First-principles data

* HBr-mediated Ge–O bond scission in the GeO₂ model cluster Ge(OH)₃-OGe(OH)₃ in water, 3 more waters included explicitly, 1 mol dm⁻³ etchant with its components already associated, proceeds associatively: ωB97M-V/C-PCM//B3LYP-D4 (remark: this method missed its lab check) effective activation Gibbs energy at 25 °C (maximum rise above the lowest preceding minimum, reactants included) 35.4 kJ mol⁻¹, base-10 logarithm of the per-bond Eyring rate in s⁻¹ at 25 °C and a pre-associated etchant concentration of 1 mol L⁻¹ 6.6
* aqueous cleavage of the Si-O bond of Si(OSiH3)2(SiH3)-OSiH3 (a cluster model of silicon's native oxide) by water (helped by H3PO4), 3 additional explicit water molecules, 1 M etchant, direct pathway without adduct formation: ωB97M-V/C-PCM//B3LYP-D4 (remark: this method missed its lab check) effective activation Gibbs energy at 25 °C (maximum rise above the lowest preceding minimum, reactants included) 103.9 kJ mol⁻¹, log10(k_Eyring/s⁻¹) per bond at 25 °C with 1 mol/L etchant -5.4
* the aqueous cleavage of the Mo-O bond of MoO2(OH)-OMoO2OH (a cluster model of MoO3) by water (helped by NH3), 3 further explicit waters, etchant at 1 mol/L, hydrolysis: PBE0-D3(BJ)/SMD//B3LYP-D4 (remark: this method missed its lab check; the metal has fewer neighbors than in many solids, so may react far more easily than its film; the metal may hold too few waters; ωB97M-V's barriers on metals are below measured ones; forms with a further bridge, which can be much lower, were left out) effective activation Gibbs energy at 25 °C (maximum rise above the lowest preceding minimum, reactants included) 43.9 kJ mol⁻¹, log10(k_Eyring/s⁻¹) per bond at 25 °C with 1 mol/L etchant 5.1
* aqueous-phase reaction of OH⁻ with SiF₃-SiH₃ (Si cluster model) that breaks the Si-Si bond, extra explicit waters: 3, etchant: 1 M, mechanism: associative: r2SCAN-D4/SMD//B3LYP-D4 (remark: this method missed its lab check) effective activation Gibbs energy at 25 °C (maximum rise above the lowest preceding minimum, reactants included) 68.3 kJ mol⁻¹, log10(k_Eyring/s⁻¹) per bond at 25 °C with 1 mol/L etchant 0.8
* cleavage of the Si–O bond by aqueous OH⁻ in the Si(OH)₃-OSi(OH)₃ cluster model of SiO₂, 1 further explicit water, etchant at 1 mol/L, associative path: DLPNO-CCSD(T)/CBS//B3LYP-D4 plus ωB97M-V/SMD solvation (remark: this method missed its lab check; with so few waters the separated reactants lie too high, so the etchant seems too reactive) effective activation Gibbs energy at 25 °C (maximum rise above the lowest preceding minimum, reactants included) 55.0 kJ mol⁻¹, log10(k_Eyring/s⁻¹) per bond at 25 °C with 1 mol/L etchant 3.2
* aqueous oxidation of the Si-Si bond of SiF-Si at a corner of a ten-atom cage cut from silicon and capped with H, as on a (111) face (a cluster model of silicon) by HO2⁻, pathway other than the lowest located, oxidation via two or more elementary steps, 3 additional waters treated explicitly, 1 molar etchant: ωB97M-V/SMD//B3LYP-D4 (remark: this method missed its lab check) effective activation Gibbs energy at 25 °C (maximum rise above the lowest preceding minimum, reactants included) 74.6 kJ mol⁻¹
* Si–O hydrolysis of SiGe oxide by liquid water (cluster model: Si(OH)₃-OGe(OH)₃), in pure water, 3 extra waters treated explicitly, associative pathway other than the most favorable one found: PBE0-D3(BJ)/SMD//B3LYP-D4 (remark: this method missed its lab check) effective activation Gibbs energy at 25 °C (maximum rise above the lowest preceding minimum, reactants included) 77.0 kJ mol⁻¹
* ethylenediamine-promoted hydrolytic cleavage of the Si–N bond of Si(NH₂)₂F-NHSiH₃ (a cluster representing silicon nitride) in water, extra explicit waters: 3, etchant: 1 M, mechanism: associative: ωB97M-V/C-PCM//B3LYP-D4 (remark: this method missed its lab check; probably overstates the barrier, as another protonated group would leave first; ωB97M-V's Si-N barriers are far below those from measured etch rates) Gibbs free energy barrier at 25 °C (largest rise from the reactants or any preceding minimum, including off-path minima) 69.8 kJ mol⁻¹, log10(k_Eyring/s⁻¹) per bond at 25 °C with 1 mol/L etchant 0.6
* Ge-O bond breaking by F⁻(aq) in GeO₂ modeled as a Ge(OGeH₃)(OH)₂-OGeH₃ cluster, 3 additional explicit waters, etchant concentration 1 mol/L, associative mechanism, alternative to the lowest-energy path located: LC-ωPBE-D3(BJ)/SMD//B3LYP-D4 (remark: this method missed its lab check) effective activation Gibbs energy at 25 °C (maximum rise above the lowest preceding minimum, reactants included) 82.3 kJ mol⁻¹
* Si–Ge oxidation by HO₂⁻(aq) in SiGe modeled as the Si(GeH₃)(OH)₂-GeH₃ cluster, with 3 extra water molecules treated explicitly, 1 mol L⁻¹ etchant, oxidation via a multistep mechanism: ωB97M-V/C-PCM//B3LYP-D4 (remark: this method missed its lab check; ωB97M-V's barriers for Ge and SiGe are far above those from measured etch rates) effective activation Gibbs energy at 25 °C (maximum rise above the lowest preceding minimum, reactants included) 37.6 kJ mol⁻¹, log10(k_Eyring/s⁻¹) per bond at 25 °C with 1 mol/L etchant 6.2
* the aqueous cleavage of the Si-F bond of Si(OH)3-F by water, 3 further explicit waters, in pure water, an alternative to the lowest path found, associative path: PBE0-D3(BJ)/SMD//B3LYP-D4 (remark: this method missed its lab check) effective activation Gibbs energy at 25 °C (maximum rise above the lowest preceding minimum, reactants included) 76.4 kJ mol⁻¹
* H₃O⁺-assisted Si–N bond scission by HF in water at a corner SiH-NH unit of the silicon nitride cage cluster Si₄(NH)₆ with its remaining corners capped by H, 3 more waters included explicitly, 1 mol dm⁻³ etchant with its components already associated, proceeds associatively: LC-ωPBE-D3(BJ)/SMD//B3LYP-D4 (remark: this method missed its lab check; in ωB97M-V/SMD the path only runs downhill; ωB97M-V's Si-N barriers are far below those from measured etch rates) effective activation Gibbs energy at 25 °C (maximum rise above the lowest preceding minimum, reactants included) 1.5 kJ mol⁻¹, base-10 logarithm of the per-bond Eyring rate in s⁻¹ at 25 °C and a pre-associated etchant concentration of 1 mol L⁻¹ 12.5